Calculated properties

With HSE06 on r²SCAN geometries, we obtain for an O atom (bonded to 2 In and 2 Zn; 3.64 Å from the defect) at interstitial H (charge +1; as a hydroxyl; nearest metals In at 2.6 Å, In at 2.7 Å, In at 2.8 Å, Ga at 2.8 Å and Zn at 2.9 Å) in a-InGaZnO₄ obtained at a quenching rate of 270 K ps⁻¹ (remark: such values missed their lab check; a learned potential made the glass; includes a lasting rearrangement of the glass) a C_Q(¹⁷O) of 3.34 MHz.